Simulation summary

1. Al1 Gd3 O6 (No. 36), interstitial hydrogen atom (Hᵢ): r2SCAN binding energy of a single interstitial H atom -2.33 eV, change in cell volume induced by one extra hydrogen atom 1.6 Å³, change in total magnetization of the cell upon insertion of one H atom -1 Bohr magnetons